formula  space group  theory  result
C28H26N2O4Ti  C2  r2SCAN+rVV10  magnitude of the Ti quadrupole coupling constant 15.5 MHz; max. NQR freq. (Ti) 3.06 MHz
AlCrO2Cl2  Pmm2  r2SCAN+U+rVV10  magnitude of the Cr quadrupole coupling constant 14.1 MHz; max. NQR freq. (Cr) 7.10 MHz